First-principles data

monoclinic HfO2, vanadium substitutional on hafnium, charge 0, spin 1/2, about C1 symmetry, nucleus: Hf with 7 O at 2.04 to 2.24 Å, 3.39 Å from the atom with the most spin; PBEsol on HSE06 geometries; spin-up minus spin-down electron count in the atom's Voronoi cell 0.004 electrons